Calculated properties

compound & symmetry & theory & calculated lowest direct band-gap energy E_dir [eV] \\
\hline
KLaO₂ & R3̄m, no. 166 & r2SCAN meta-GGA & 4.254 \\